Computed values

- LaAgPb₂Al (I-4m2): DFT (PBEsol) volume 26 Å³ per atom